Simulation summary

DFT (r2SCAN) run on Sc2Ni2Sn (P4/mbm), (100) facet, treated as non-magnetic finished: surface energy σ = 1.54 J/m²
r2SCAN+rVV10 run on Cu(IO3)2 (P21/m) finished: formation energy from the elements = -0.46 eV/atom [experiment: Cu(IO3)2 (phase not stated): formation enthalpy = -389.5 kJ/mol, or -0.4485 eV/atom (298 K)]
DFT (r2SCAN) run on CaNi4P3 (P4/mmm), (102) facet, treated as non-magnetic finished: surface energy σ = 0.97 J/m²
hybrid DFT (HSE06) run on AgInI4 (I-4) finished: computed smallest valence-to-conduction band separation at the same k-point = 2.82 eV, computed energy gap including spin-orbit interaction = 2.49 eV
DFT (r2SCAN) run on Ca3Mg2Ni13 (R-3m), (0001) surface finished: surface energy σ = 1.44 J/m²
DFT-PBEsol run on TiV5 (P-1), (10-1) surface finished: surface energy σ = 2.76 J/m²
DFT-PBEsol run on Mn2Fe3Al (P2/m) finished: crystallographic density D_x = 7.97 g/cm3, formation energy ΔE_cp relative to the most competing phases = 87 meV/atom
DFT (r2SCAN) run on MgTi3N4 (Cmmm) finished: shear elastic modulus = 199 GPa, Young's modulus = 477 GPa